Relaxed structures from a DFT study of interstitial Mg in Ge4SeS3 (P-1)

They can include metastable forms and reference structures, such as a clean host or a free molecule. Learned potentials proposed many of the starting structures, and made any amorphous part.

A periodic cell (Ge32MgS24Se8, charge +2), relaxed in r2SCAN+rVV10 with forces of up to 0.12 eV/Å left:
65
Lattice="2.3529 -11.3034 -0.0003 -11.5463 -0.0593 -0.0006 -3.515 2.8268 -10.6645" pbc="T T T"
Ge -11.671 1.208 -10.424
Ge -6.866 -7.46 -9.462
Ge -1.112 -7.359 -9.508
Ge -13.726 -1.794 -9.451
Ge -4.595 -4.522 -9.369
Ge -8.003 -1.808 -9.446
Ge -5.681 1.024 -9.374
S -9.206 -7.935 -9.3
Ge -10.264 -4.672 -9.326
S -13.781 0.597 -9.321
S -3.497 -7.8 -9.17
S -12.707 -5.008 -9.132
S -6.967 -5.01 -9.098
S -10.371 -2.242 -9.104
S -4.607 -2.111 -9.11
S -8.068 0.612 -9.106
Mg -12.596 1.887 -7.617
Se -6.427 -7.812 -6.974
S -4.068 -4.929 -7.04
Se -1.745 -2.008 -6.951
Se -0.63 -7.716 -6.914
S -9.784 -4.922 -6.888
Se -7.487 -2.158 -6.941
S -10.797 0.517 -6.855
S -5.278 0.681 -6.932
Ge -3.954 -7.324 -6.738
Ge -7.364 -4.674 -6.706
Ge -1.694 -4.545 -6.724
Ge -10.752 -1.845 -6.707
Ge -4.984 -1.73 -6.724
Ge -8.476 0.976 -6.704
Ge -9.844 -7.058 -5.868
Ge -3.287 1.227 -5.762
Ge -8.71 -1.249 -4.18
Ge -4.226 -9.549 -4.023
Ge -7.61 -6.838 -3.95
Ge -1.955 -6.708 -4.042
Ge -11.049 -3.87 -4.028
Ge -5.292 -3.845 -4.047
Ge -9.815 -9.611 -3.897
Ge -3.013 -1.097 -3.935
Se -5.127 -6.388 -3.818
Se -6.272 -0.76 -3.754
S -7.458 -9.215 -3.665
S -1.819 -9.124 -3.705
Se -10.963 -6.407 -3.675
S -8.645 -3.611 -3.736
S -2.909 -3.483 -3.734
Se -12.07 -0.801 -3.735
S -4.571 -9.166 -1.652
S -2.279 -6.339 -1.668
S -5.734 -3.567 -1.658
S 0.016 -3.537 -1.658
S -9.267 -0.678 -1.722
S -7.951 -6.423 -1.584
S -3.357 -0.766 -1.551
S 1.31 -9.225 -1.504
Ge -8.113 -3.995 -1.392
Ge -6.946 -9.527 -1.294
Ge -4.649 -6.748 -1.294
Ge -2.371 -3.926 -1.348
Ge -5.747 -1.167 -1.272
Ge -11.628 -1.205 -1.236
Ge -10.254 -6.897 -0.981
Ge -1.013 -9.729 -0.89

A periodic cell (Ge32MgS24Se8), relaxed in r2SCAN+rVV10 with forces of up to 0.10 eV/Å left:
65
Lattice="2.3529 -11.3034 -0.0003 -11.5463 -0.0593 -0.0006 -3.515 2.8268 -10.6645" pbc="T T T"
Ge -10.673 -6.331 -10.054
Ge -1.332 -7.314 -9.495
Ge -7.976 -1.57 -9.457
Ge -13.734 -1.769 -9.411
Ge -11.514 1.016 -9.364
Ge -5.796 1.374 -9.378
Ge -6.746 -7.412 -9.294
Ge -4.264 -4.657 -9.258
S -10.299 -2.081 -9.161
S -1.651 -4.889 -9.118
Mg -9.387 -4.332 -9.14
S -4.519 -2.181 -9.116
S -13.87 0.663 -9.104
S -8.124 0.753 -9.055
S -4.046 -7.632 -8.999
S -9.273 -7.886 -8.949
S -6.983 -5.027 -8.932
S -5.182 0.736 -7.065
Se -0.729 -7.652 -6.997
S -10.979 0.622 -7.01
Se -7.447 -2.13 -6.945
Se -1.699 -2.077 -6.935
Se -6.586 -7.779 -6.766
S -9.781 -4.984 -6.786
S -4.148 -4.902 -6.835
Ge -1.713 -4.628 -6.75
Ge -10.735 -1.782 -6.802
Ge -4.943 -1.687 -6.789
Ge -8.639 1.012 -6.671
Ge -2.835 1.15 -6.747
Ge -4.046 -7.338 -6.638
Ge -9.775 -7.368 -6.546
Ge -7.39 -4.675 -6.55
Ge -3.927 -9.561 -4.194
Ge -8.659 -1.244 -4.18
Ge -9.89 -9.545 -3.962
Ge -1.876 -6.687 -3.979
Ge -10.985 -3.865 -4.01
Ge -3.007 -1.059 -3.997
Ge -7.676 -6.696 -3.857
Ge -5.254 -3.805 -3.936
Se -6.18 -0.773 -3.813
Se -12.045 -0.736 -3.769
S -7.461 -9.16 -3.67
S -1.607 -9.108 -3.728
Se -10.937 -6.375 -3.698
Se -5.168 -6.35 -3.673
S -8.594 -3.592 -3.644
S -2.876 -3.452 -3.645
S -4.385 -9.231 -1.775
Ge -6.618 -9.824 -1.654
S -9.064 -0.806 -1.748
S 1.23 -9.118 -1.586
S -2.288 -6.287 -1.576
S -5.701 -3.494 -1.553
S 0.06 -3.45 -1.61
S -3.4 -0.602 -1.606
S -8.036 -6.379 -1.495
Ge -1.176 -9.491 -1.334
Ge -4.602 -6.81 -1.262
Ge -2.337 -3.841 -1.282
Ge -11.509 -1.104 -1.278
Ge -5.78 -1.046 -1.263
Ge -10.407 -6.756 -1.181
Ge -8.087 -3.933 -1.228

A periodic cell (Ge32MgS24Se8, charge +1, atomic moments summing to 0.6 μB), relaxed in r2SCAN+rVV10 with forces of up to 0.13 eV/Å left:
65
Lattice="2.3529 -11.3034 -0.0003 -11.5463 -0.0593 -0.0006 -3.515 2.8268 -10.6645" pbc="T T T"
Ge -10.624 -6.325 -10.11
Ge -7.985 -1.583 -9.47
Ge -1.34 -7.124 -9.357
Ge -13.742 -1.75 -9.417
Ge -11.489 0.988 -9.391
Ge -5.714 1.19 -9.373
Ge -6.816 -7.342 -9.346
Ge -4.281 -4.615 -9.254
S -10.32 -2.053 -9.158
S -1.62 -4.797 -9.053
Mg -9.415 -4.291 -9.105
S -4.533 -2.185 -9.106
S -13.855 0.691 -9.113
S -8.07 0.751 -9.076
S -9.244 -7.875 -8.99
S -3.74 -7.756 -9.026
S -7.005 -4.99 -8.935
Se -0.699 -7.636 -6.963
S -10.944 0.659 -7.03
S -5.138 0.681 -7.042
Se -6.479 -7.779 -6.852
Se -7.458 -2.123 -6.941
Se -1.726 -2.015 -6.924
S -9.779 -4.974 -6.778
S -4.146 -4.926 -6.839
Ge -10.748 -1.741 -6.79
Ge -4.939 -1.738 -6.753
Ge -2.791 1.13 -6.752
Ge -1.731 -4.556 -6.667
Ge -8.589 1.006 -6.699
Ge -3.97 -7.349 -6.624
Ge -9.757 -7.332 -6.513
Ge -7.389 -4.655 -6.528
Ge -3.941 -9.583 -4.195
Ge -8.678 -1.268 -4.19
Ge -1.909 -6.698 -3.954
Ge -11.007 -3.858 -4
Ge -5.27 -3.818 -3.952
Ge -3.031 -1.058 -3.991
Ge -9.923 -9.544 -3.947
Ge -7.686 -6.707 -3.868
Se -6.203 -0.79 -3.804
Se -12.071 -0.732 -3.757
S -7.486 -9.174 -3.699
S -1.63 -9.119 -3.721
Se -10.962 -6.373 -3.707
Se -5.18 -6.366 -3.694
S -2.893 -3.459 -3.662
S -8.611 -3.61 -3.642
S -4.431 -9.237 -1.781
Ge -6.644 -9.869 -1.709
S -9.112 -0.831 -1.749
S 1.206 -9.108 -1.574
S -2.311 -6.298 -1.568
S -5.707 -3.514 -1.562
S 0.023 -3.442 -1.601
S -3.41 -0.625 -1.607
S -8.043 -6.399 -1.51
Ge -1.198 -9.515 -1.327
Ge -4.635 -6.802 -1.278
Ge -2.374 -3.846 -1.298
Ge -11.56 -1.106 -1.273
Ge -5.783 -1.074 -1.267
Ge -10.427 -6.751 -1.212
Ge -8.089 -3.952 -1.233

A periodic cell (Ge32MgS24Se8, charge +2), relaxed in r2SCAN+rVV10 with forces of up to 0.13 eV/Å left:
65
Lattice="2.3529 -11.3034 -0.0003 -11.5463 -0.0593 -0.0006 -3.515 2.8268 -10.6645" pbc="T T T"
Ge -4.363 -4.097 -10.304
Ge -7.263 -7.438 -9.95
Ge -1.065 -7.394 -9.416
Ge -13.679 -1.756 -9.377
Ge -8.092 -1.742 -9.382
Ge -5.703 0.994 -9.384
Ge -10.415 -4.594 -9.312
Ge -11.469 0.985 -9.325
S -3.369 -7.921 -9.242
S -7.091 -5.052 -9.158
S -4.534 -2.037 -9.235
S -9.403 -7.91 -9.11
S -8.098 0.658 -9.087
S -12.788 -5.031 -9.046
S -10.454 -2.176 -9.041
S -13.827 0.612 -9.041
Mg -4.945 -6.238 -8.565
S -9.899 -5.01 -6.979
S -5.16 0.593 -7.01
S -10.909 0.661 -6.973
Se -6.34 -7.759 -6.874
Se -0.665 -7.796 -6.903
Se -7.523 -2.155 -6.944
Se -1.761 -2.141 -6.888
Ge -5.005 -1.828 -6.758
Ge -9.691 -7.424 -6.704
S -4.001 -5.025 -6.694
Ge -7.535 -4.672 -6.748
Ge -10.799 -1.743 -6.66
Ge -8.51 1.029 -6.703
Ge -2.802 0.985 -6.673
Ge -1.619 -4.692 -6.641
Ge -4.135 -7.224 -5.688
Ge -9.842 -9.586 -4.054
Ge -7.7 -6.813 -3.965
Ge -5.3 -3.889 -3.952
Ge -11.134 -3.845 -3.976
Ge -3.051 -1.165 -4.025
Ge -8.878 -1.1 -3.983
Ge -4.066 -9.595 -3.869
Ge -1.841 -6.875 -3.922
Se -6.332 -0.781 -3.77
Se -10.932 -6.422 -3.734
S -8.754 -3.507 -3.679
Se -12.1 -0.786 -3.73
S -7.486 -9.194 -3.649
S -1.711 -9.225 -3.6
S -2.924 -3.566 -3.618
Se -5.221 -6.395 -3.473
S 1.223 -9.176 -1.632
S -5.833 -3.547 -1.567
S -0.016 -3.485 -1.601
S -3.453 -0.771 -1.629
S -9.246 -0.707 -1.593
S -8.133 -6.323 -1.541
S -2.258 -6.304 -1.45
S -4.613 -9.25 -1.429
Ge -10.389 -6.881 -1.369
Ge -7.085 -9.62 -1.257
Ge -8.254 -3.851 -1.309
Ge -2.404 -3.765 -1.253
Ge -5.833 -1.163 -1.293
Ge -1.12 -9.711 -1.244
Ge -11.605 -1.135 -1.216
Ge -4.561 -6.875 -0.693

A periodic cell (Ge32MgS24Se8), relaxed in r2SCAN+rVV10 with forces of up to 0.20 eV/Å left:
65
Lattice="2.3529 -11.3034 -0.0003 -11.5463 -0.0593 -0.0006 -3.515 2.8268 -10.6645" pbc="T T T"
Ge -1.202 -7.332 -9.732
Ge -2.318 -1.745 -9.488
Ge -5.759 0.988 -9.483
Ge -6.977 -7.455 -9.445
Ge -10.305 -4.689 -9.386
Ge -4.593 -4.513 -9.376
Ge -8.048 -1.831 -9.439
Ge -11.532 0.982 -9.416
S -3.542 -7.841 -9.329
S -12.741 -5.017 -9.177
S -9.33 -7.904 -9.096
S -6.975 -5.022 -9.099
S -10.421 -2.278 -9.123
S -4.719 -2.104 -9.144
S -13.921 0.599 -9.137
S -8.136 0.59 -9.126
Se -0.606 -7.817 -7.058
S -11.004 0.537 -7.068
S -5.245 0.694 -7.109
Se -6.548 -7.887 -6.968
Mg -4.139 -7.254 -7.011
S -9.795 -5.085 -7.01
S -4.079 -4.818 -7.049
Se -1.784 -2.111 -6.975
Se -7.573 -2.17 -6.93
Ge -1.719 -4.601 -6.831
Ge -10.819 -1.847 -6.754
Ge -5.071 -1.722 -6.751
Ge -2.863 0.949 -6.774
Ge -9.615 -7.473 -6.688
Ge -7.416 -4.696 -6.714
Ge -8.644 0.929 -6.749
Ge -2.351 -7.587 -5.213
Ge -4.238 -9.623 -4.01
Ge -7.685 -6.792 -3.99
Ge -11.132 -3.974 -3.983
Ge -8.884 -1.272 -3.975
Ge -3.217 -0.97 -3.989
Ge -9.978 -9.572 -3.95
Ge -1.538 -5.696 -3.884
Ge -5.501 -3.823 -3.928
S -1.883 -9.296 -3.794
Se -10.682 -6.564 -3.768
Se -5.152 -6.372 -3.81
Se -12.201 -0.814 -3.796
S -7.59 -9.22 -3.723
Se -6.4 -0.811 -3.739
S -8.632 -3.619 -3.61
S -3.161 -3.364 -3.634
S -2.306 -6.231 -1.672
S -4.657 -9.205 -1.64
S -7.97 -6.426 -1.589
S -0.102 -3.499 -1.632
S -9.306 -0.74 -1.631
S -3.539 -0.685 -1.586
S 1.225 -9.212 -1.516
S -5.828 -3.554 -1.538
Ge -7.042 -9.605 -1.384
Ge -4.69 -6.763 -1.353
Ge -10.36 -6.816 -1.272
Ge -8.194 -4.001 -1.278
Ge -2.514 -3.838 -1.266
Ge -11.679 -1.157 -1.332
Ge -5.912 -1.13 -1.231
Ge -1.113 -9.669 -0.908

A periodic cell (Ge32MgS24Se8), relaxed in r2SCAN+rVV10 with forces of up to 0.13 eV/Å left:
65
Lattice="2.3529 -11.3034 -0.0003 -11.5463 -0.0593 -0.0006 -3.515 2.8268 -10.6645" pbc="T T T"
Ge -13.784 -1.787 -9.478
Ge -11.462 1.073 -9.456
Ge -12.496 -7.481 -9.386
Ge -6.725 -7.402 -9.35
Ge -4.39 -4.645 -9.41
Ge -10.214 -4.545 -9.421
Ge -8.059 -1.646 -9.432
S -13.866 0.619 -9.216
Ge -5.7 1.038 -9.173
S -9.133 -7.782 -9.111
S -3.348 -7.805 -9.142
S -12.565 -5.04 -9.147
S -6.79 -4.976 -9.057
S -4.598 -2.226 -9.077
S -10.432 -2.124 -9.111
S -8.163 0.761 -9.103
S -3.781 -5.059 -7.096
S -9.705 -4.926 -7.065
S -11.063 0.695 -7.081
Se -1.728 -2.148 -6.98
Se -6.191 -7.746 -6.876
Se -0.463 -7.697 -6.892
Se -7.599 -2.003 -6.93
Ge -3.631 -7.532 -6.753
Ge -9.523 -7.28 -6.757
Ge -1.465 -4.698 -6.78
S -5.724 1.05 -6.81
Mg -13.488 1.154 -6.815
Ge -7.323 -4.534 -6.72
Ge -5.1 -2.543 -6.714
Ge -10.775 -1.665 -6.742
Ge -8.253 1.026 -6.677
Ge -3.784 -0.469 -6.06
Ge -7.689 -6.709 -3.977
Ge -1.88 -6.713 -4
Ge -11.041 -3.864 -4.007
Ge -8.839 -1.082 -4.012
Ge -9.937 -9.523 -3.933
Ge -4.166 -9.44 -3.927
Ge -5.313 -3.807 -3.899
Se -10.897 -6.396 -3.788
Ge -2.963 -1.195 -3.754
S -7.59 -9.123 -3.666
S -1.78 -9.116 -3.664
Se -5.157 -6.318 -3.746
S -8.659 -3.485 -3.697
Se -12.114 -0.763 -3.679
Se -6.345 -0.67 -3.728
S -2.902 -3.509 -3.594
S -4.633 -9.098 -1.579
S 1.136 -9.096 -1.621
S -8.066 -6.287 -1.598
S -2.252 -6.333 -1.6
S 0.068 -3.521 -1.607
S -9.212 -0.643 -1.602
S -3.472 -0.634 -1.567
S -5.793 -3.45 -1.542
Ge -7.02 -9.528 -1.297
Ge -1.251 -9.466 -1.31
Ge -10.445 -6.721 -1.272
Ge -8.199 -3.866 -1.322
Ge -4.651 -6.684 -1.242
Ge -2.301 -3.945 -1.209
Ge -5.894 -1.036 -1.232
Ge -11.519 -1.176 -1.099

A periodic cell (Ge32MgS24Se8, charge +1, atomic moments summing to 0.5 μB), relaxed in r2SCAN+rVV10 with forces of up to 0.16 eV/Å left:
65
Lattice="2.3529 -11.3034 -0.0003 -11.5463 -0.0593 -0.0006 -3.515 2.8268 -10.6645" pbc="T T T"
Ge -11.623 1.11 -9.955
Ge -6.805 -7.375 -9.523
Ge -1.257 -7.28 -9.512
Ge -2.262 -1.85 -9.476
Ge -4.559 -4.604 -9.365
Ge -7.977 -1.79 -9.448
Ge -5.753 1.094 -9.363
S -9.249 -7.781 -9.247
Ge -10.372 -4.539 -9.199
S -13.93 0.574 -9.246
S -3.551 -7.803 -9.053
S -6.956 -4.979 -9.065
S -10.39 -2.162 -9.124
S -4.637 -2.19 -9.087
S -8.099 0.634 -9.113
S -12.745 -4.947 -9.034
S -10.92 0.609 -7.138
Se -6.416 -7.809 -7.019
Se -0.672 -7.72 -6.994
S -4.035 -4.977 -6.99
Se -1.774 -2.045 -6.959
S -5.235 0.68 -7.026
S -9.792 -4.989 -6.907
Se -7.518 -2.158 -6.944
Ge -9.751 -7.368 -6.712
Ge -7.359 -4.678 -6.675
Ge -10.807 -1.776 -6.699
Ge -5.006 -1.738 -6.715
Ge -8.532 0.992 -6.719
Ge -2.898 1.102 -6.747
Ge -3.927 -7.384 -6.648
Ge -1.681 -4.57 -6.631
Ge -9.604 -9.796 -5.088
Ge -4.189 -9.522 -4.002
S -7.547 -9.205 -3.98
Ge -7.73 -6.811 -4.044
Ge -1.924 -6.76 -4.009
Ge -11.044 -3.949 -4.024
Ge -5.268 -3.876 -4.041
Ge -3.036 -1.01 -3.969
Ge -8.807 -1.258 -3.913
Se -10.944 -6.497 -3.779
Se -5.185 -6.407 -3.796
Se -12.067 -0.723 -3.819
Se -6.317 -0.742 -3.768
S -1.79 -9.158 -3.721
S -8.661 -3.639 -3.709
S -2.902 -3.451 -3.714
Mg -8.548 -10.364 -2.1
S -5.738 -3.559 -1.658
S -8.043 -6.455 -1.627
S -2.298 -6.299 -1.637
S -0.009 -3.663 -1.589
S -3.46 -0.652 -1.59
S -4.539 -9.074 -1.528
S -9.215 -0.868 -1.498
S 1.055 -9.079 -1.394
Ge -8.111 -4.034 -1.365
Ge -2.423 -3.91 -1.363
Ge -1.311 -9.536 -1.324
Ge -4.655 -6.674 -1.297
Ge -5.811 -1.141 -1.309
Ge -10.439 -6.77 -1.248
Ge 0.039 -1.492 -0.687
Ge -6.586 -9.263 -0.413

A periodic cell (Ge32MgS24Se8), relaxed in r2SCAN+rVV10:
65
Lattice="2.3529 -11.3034 -0.0003 -11.5463 -0.0593 -0.0006 -3.515 2.8268 -10.6645" pbc="T T T"
Ge -3.826 2.175 -10.025
Ge -8.159 -1.415 -9.451
Ge -10.225 -4.431 -9.352
Ge -2.326 -1.752 -9.393
Ge -5.989 1.097 -9.399
Ge -6.578 -7.494 -9.313
Mg -11.701 -7.144 -9.307
Ge -4.456 -4.576 -9.341
Ge -11.422 1.018 -9.242
S -3.998 -7.771 -9.121
S -6.797 -5.02 -9.095
S -12.569 -4.888 -9.121
S -10.461 -2.095 -9.076
S -4.662 -2.142 -9.09
S -9.329 -7.889 -8.985
S -8.744 0.866 -8.995
S -13.964 0.577 -8.914
S -9.688 -5.015 -6.989
S -3.935 -4.995 -7.006
Se -7.573 -2.066 -7.003
S -5.347 0.758 -7.047
Se -1.816 -2.117 -6.914
Se -6.54 -7.707 -6.754
Se -0.707 -7.697 -6.799
Ge -3.927 -7.428 -6.782
Ge -7.313 -4.619 -6.766
Ge -1.56 -4.649 -6.764
S -11.232 0.65 -6.84
Ge -10.89 -1.749 -6.691
Ge -5.103 -1.619 -6.74
Ge -9.677 -7.454 -6.634
Ge -8.84 1.051 -6.617
Ge -3.006 1.11 -6.54
Ge -10.89 -4.006 -4.195
Ge -8.684 -1.202 -4.215
Ge -4.159 -9.443 -3.979
Ge -1.864 -6.699 -3.98
Ge -5.27 -3.825 -4.002
Ge -3.098 -1.091 -3.966
Ge -9.957 -9.462 -3.876
Ge -7.674 -6.701 -3.898
S -8.54 -3.599 -3.762
Se -12.101 -0.735 -3.767
Se -6.244 -0.676 -3.791
Se -10.885 -6.474 -3.693
Se -5.156 -6.334 -3.709
S -2.896 -3.472 -3.689
S -7.57 -9.14 -3.599
S -1.797 -9.097 -3.627
S 0.161 -3.629 -1.779
S -9.073 -0.757 -1.773
S -4.656 -9.133 -1.582
S -2.263 -6.266 -1.581
S -5.743 -3.455 -1.615
Ge -11.286 -1.405 -1.609
S -3.451 -0.635 -1.585
S 1.153 -9.176 -1.509
S -8.016 -6.326 -1.525
Ge -6.978 -9.641 -1.344
Ge -1.238 -9.517 -1.262
Ge -8.14 -3.875 -1.334
Ge -2.305 -3.859 -1.34
Ge -5.835 -1.04 -1.268
Ge -4.651 -6.686 -1.212
Ge -10.389 -6.794 -1.142

A periodic cell (Ge72MgS54Se18, charge +2), relaxed in r2SCAN+rVV10:
145
Lattice="6.8548 8.5378 -10.6638 6.9353 8.5062 10.6651 10.3842 -8.4173 -10.6642" pbc="T T T"
S 15.446 -2.069 -17.516
Se 17.772 0.872 -17.513
Ge 14.5 1.212 -17.365
Ge 16.397 1.89 -14.698
Ge 13.103 4.727 -14.691
Ge 14.137 -0.942 -14.644
Ge 18.847 4.863 -14.62
Se 13.224 2.196 -14.428
S 15.472 5.091 -14.359
S 16.542 -0.538 -14.348
Se 18.93 2.292 -14.317
S 21.222 5.147 -14.321
S 13.785 -0.6 -12.27
S 10.337 2.186 -12.287
S 16.089 2.236 -12.319
S 12.614 5.036 -12.319
S 18.367 5.074 -12.257
S 11.495 -3.44 -12.24
Ge 11.398 -1.011 -11.96
Ge 10.241 4.591 -12.047
Ge 15.973 4.663 -11.988
Ge 12.6 7.447 -11.992
Ge 13.714 1.815 -11.932
Ge 18.319 7.492 -11.89
Ge 10.211 6.994 -10.396
Ge 10.431 -7.293 -9.422
Ge 9.304 -1.628 -9.438
Ge 15.065 -1.649 -9.413
Ge 11.616 1.189 -9.401
Ge 17.376 1.2 -9.364
Ge 8.182 4.018 -9.44
Ge 13.868 4.03 -9.431
Ge 19.69 4.034 -9.413
Ge 16.18 6.829 -9.396
Ge 12.81 -4.571 -9.293
S 8.114 6.41 -9.278
Ge 22.063 6.87 -9.285
S 10.333 9.158 -9.265
S 10.409 -4.892 -9.052
S 12.72 -2.122 -9.086
S 9.228 0.785 -9.081
S 15.007 0.776 -9.094
S 11.497 3.6 -9.095
S 17.295 3.6 -9.103
S 13.799 6.44 -9.089
S 19.653 6.434 -9.08
S 16.074 9.249 -9.089
S 21.866 9.29 -9.058
Mg 9.34 7.678 -7.566
S 7.524 -4.923 -7.006
S 6.353 0.741 -7.026
S 12.146 0.739 -7.039
S 16.739 6.411 -7.041
S 13.335 -4.791 -6.854
Se 9.785 -2.029 -6.949
Se 14.359 3.632 -6.942
Se 8.595 3.685 -6.942
Se 13.115 9.262 -6.945
Se 18.944 9.289 -6.94
S 11.114 6.269 -6.777
Ge 9.892 -4.552 -6.688
Ge 6.515 -1.672 -6.746
Ge 12.292 -1.65 -6.715
Ge 8.719 1.148 -6.708
Ge 14.502 1.106 -6.715
Ge 5.357 3.93 -6.715
Ge 11.121 3.902 -6.692
Ge 16.866 4.023 -6.729
Ge 13.426 6.75 -6.68
Ge 19.103 6.76 -6.711
Ge 15.624 9.676 -6.721
Ge 9.753 10.037 -5.808
Ge 7.079 6.914 -5.722
Ge 8.508 -1.044 -4.006
Ge 14.234 -0.978 -3.952
Ge 5.023 1.868 -4.006
Ge 10.851 1.872 -3.974
Ge 13.074 4.631 -3.958
Ge 15.433 7.545 -3.973
Ge 17.659 10.274 -4.003
Ge 14.225 13.234 -4.01
Ge 16.582 1.925 -3.947
Ge 7.3 4.607 -3.874
Ge 18.823 4.668 -3.949
Ge 9.72 7.471 -3.884
Ge 11.922 10.267 -3.883
Se 5.218 -0.679 -3.797
Se 14.379 10.699 -3.759
Se 11.008 -0.653 -3.733
S 7.4 2.229 -3.686
S 13.215 2.231 -3.654
S 18.961 2.264 -3.675
Se 4.013 4.965 -3.706
Se 9.796 4.972 -3.678
Se 15.575 5.025 -3.726
S 17.806 7.885 -3.67
S 16.627 13.541 -3.728
S 12.065 7.886 -3.616
S 2.213 -0.612 -1.698
S 8.101 -0.643 -1.626
S 13.846 -0.596 -1.576
S 4.55 2.162 -1.63
S 10.341 2.178 -1.589
S 16.115 2.229 -1.565
S 12.663 5.042 -1.58
S 14.959 7.878 -1.588
S 11.519 10.716 -1.555
S 13.741 13.536 -1.64
S 6.887 4.932 -1.515
S 9.265 7.797 -1.519
Ge 2.171 1.848 -1.324
Ge 7.961 1.774 -1.296
Ge 13.721 1.823 -1.288
Ge 11.359 13.155 -1.308
Ge 13.608 15.928 -1.271
Ge 4.484 4.57 -1.223
Ge 10.304 4.579 -1.184
Ge 16.056 4.651 -1.23
Ge 12.591 7.453 -1.239
Ge 14.897 10.287 -1.229
Ge 9.224 10.175 -1.025
Ge 6.968 7.263 -0.866
Ge 5.829 1.043 1.223
Ge 11.598 1.139 1.234
Ge 10.516 6.793 1.186
Ge 8.138 3.86 1.267
Ge 13.953 3.986 1.293
Ge 12.833 9.69 1.283
S 8.09 6.354 1.465
S 10.42 9.224 1.516
S 5.756 3.503 1.586
S 11.561 3.561 1.576
S 13.86 6.418 1.56
S 12.7 12.105 1.581
S 8.674 3.551 3.626
S 7.534 9.188 3.624
Se 5.196 6.393 3.717
Se 10.933 6.413 3.688
Se 9.776 12.043 3.729
Ge 11.058 3.879 3.936
Ge 7.677 6.797 3.866
Ge 9.912 9.532 3.899
Ge 5.364 3.86 3.958
Ge 9.69 7.37 6.551
Se 6.361 7.812 6.903

A periodic cell (Ge72MgS54Se18), relaxed in r2SCAN+rVV10:
145
Lattice="6.8548 8.5378 -10.6638 6.9353 8.5062 10.6651 10.3842 -8.4173 -10.6642" pbc="T T T"
S 15.526 -1.997 -17.68
Se 17.756 0.891 -17.625
Ge 14.309 1.198 -17.317
Ge 14.217 -0.871 -14.6
Ge 16.447 1.873 -14.613
Ge 13.07 4.729 -14.614
Ge 18.837 4.787 -14.612
Se 14.347 -3.422 -14.378
Se 18.959 2.251 -14.365
S 16.594 -0.539 -14.326
Se 13.197 2.198 -14.342
S 15.443 5.097 -14.312
S 21.215 5.15 -14.281
S 11.461 -3.456 -12.176
S 13.769 -0.599 -12.216
S 10.296 2.218 -12.203
S 16.069 2.267 -12.225
S 12.583 5.058 -12.233
S 18.34 5.094 -12.232
Ge 10.199 4.635 -11.954
Ge 11.378 -1.021 -11.87
Ge 13.699 1.824 -11.86
Ge 15.956 4.693 -11.945
Ge 12.539 7.478 -11.929
Ge 18.272 7.513 -11.88
Ge 10.25 -7.271 -9.434
Ge 9.341 -1.699 -9.381
Ge 15.118 -1.442 -9.381
Ge 8.097 3.989 -9.413
Ge 13.849 4.045 -9.387
Ge 19.646 4.063 -9.369
Ge 11.631 1.176 -9.331
Ge 17.438 1.218 -9.304
Ge 10.412 6.704 -9.345
Ge 16.134 6.875 -9.322
Ge 21.809 7.078 -9.342
Ge 18.47 9.655 -9.308
Mg 13.722 -4.142 -9.189
S 9.923 -4.868 -9.1
S 12.775 -1.913 -9.094
S 9.258 0.745 -9.064
S 8.036 6.41 -9.083
S 15.048 0.892 -9
S 11.484 3.599 -9.05
S 17.282 3.609 -9.028
S 13.753 6.447 -9.034
S 19.49 6.44 -9.019
S 10.396 9.167 -8.996
S 15.954 9.254 -9.021
S 21.276 9.379 -8.998
S 6.402 0.678 -7
S 12.13 0.772 -6.957
S 10.902 6.384 -6.978
S 16.649 6.401 -6.955
S 7.347 -4.911 -6.862
Se 9.809 -2.058 -6.908
Se 8.576 3.596 -6.923
Se 14.338 3.656 -6.889
Se 13.081 9.277 -6.852
Ge 9.794 -4.627 -6.761
Se 18.718 9.292 -6.756
Ge 6.576 -1.754 -6.733
Ge 12.322 -1.65 -6.738
Ge 8.77 1.061 -6.705
Ge 5.33 4.022 -6.728
Ge 11.065 3.986 -6.675
Ge 16.838 4.02 -6.66
Ge 7.505 6.793 -6.716
Ge 13.268 6.752 -6.655
Ge 15.619 9.659 -6.668
Ge 14.481 1.145 -6.625
Ge 18.999 6.775 -6.642
Ge 9.862 9.683 -6.534
Ge 5.213 1.781 -4.181
Ge 8.474 -1.042 -3.966
Ge 10.827 1.886 -3.955
Ge 7.284 4.62 -3.967
Ge 14.215 -0.996 -3.94
Ge 16.516 1.904 -3.91
Ge 13.033 4.665 -3.932
Ge 18.767 4.745 -3.87
Ge 9.602 7.565 -3.919
Ge 15.402 7.573 -3.917
Ge 11.841 10.326 -3.892
Ge 17.63 10.296 -3.916
Ge 14.229 13.223 -3.925
Se 5.269 -0.737 -3.792
Se 10.977 -0.641 -3.719
Se 16.727 -0.599 -3.715
S 7.522 2.206 -3.709
S 18.945 2.284 -3.685
Se 9.763 5.036 -3.697
Se 15.535 5.048 -3.69
Se 14.345 10.706 -3.682
S 16.628 13.508 -3.668
S 13.201 2.264 -3.637
S 11.975 7.927 -3.62
S 17.774 7.893 -3.575
S 4.7 2.109 -1.788
S 2.363 -0.731 -1.712
S 8.06 -0.625 -1.591
S 13.803 -0.576 -1.565
Ge 2.455 1.566 -1.641
S 10.342 2.202 -1.579
S 6.821 5.016 -1.578
S 12.613 5.075 -1.567
S 9.111 7.868 -1.555
S 14.895 7.895 -1.555
S 13.739 13.558 -1.554
S 16.088 2.231 -1.549
S 11.436 10.738 -1.54
Ge 7.963 1.794 -1.316
Ge 13.681 1.843 -1.265
Ge 4.496 4.52 -1.307
Ge 6.715 7.467 -1.299
Ge 12.513 7.488 -1.263
Ge 11.336 13.164 -1.251
Ge 10.26 4.61 -1.202
Ge 16.009 4.651 -1.183
Ge 9.053 10.289 -1.207
Ge 14.854 10.303 -1.192
Ge 13.699 15.971 -1.222
Ge 2.055 2.223 0.677
Ge 5.944 1.105 1.321
Ge 10.496 6.791 1.261
Ge 12.809 9.636 1.316
Ge 14.093 3.87 1.395
Ge 8.238 3.951 1.357
S 11.501 3.513 1.611
S 13.921 6.349 1.585
S 8.122 6.362 1.606
S 10.426 9.213 1.595
S 12.662 12.062 1.585
S 5.786 3.514 1.718
S 8.646 3.533 3.715
Se 10.994 6.377 3.737
S 7.585 9.17 3.702
S 2.98 3.516 3.837
Se 5.207 6.412 3.778
Se 9.773 12.058 3.768
Ge 11.071 3.821 3.935
Ge 7.713 6.762 3.973
Ge 9.96 9.527 3.954
Ge 5.318 3.869 4.171
Ge 9.709 7.328 6.549
